Computed values

| formula | space group | case | functional | remark | result |
|---|---|---|---|---|---|
| Ti5Si | R32 | - | HSE12s | - | average DOS within approximately ±0.2 eV of the Fermi level 0.507 states/eV per atom |
| ZrPd2Hg | #69 | - | r2SCAN | - | mean atomic volume 17.5 Å³/atom |
| Sr3PBr3 | Pm-3m | - | HSE06 | - | mean atomic volume 34.1 Å³/atom |
| L12 CrPd3 | - | +4.5% shear deformation between [110] and [001] | r2SCAN | not the ground state | average DOS within approximately ±0.2 eV of the Fermi level 1.339 states/eV per atom; mean Fermi speed 2.716 10⁵ m/s; spin polarisation of the electronic states near the Fermi level 50.09 %; maximum local spin moment 3.433 Bohr magnetons; strain energy per atom 7.798 meV atom⁻¹; shear stress 3.812 GPa |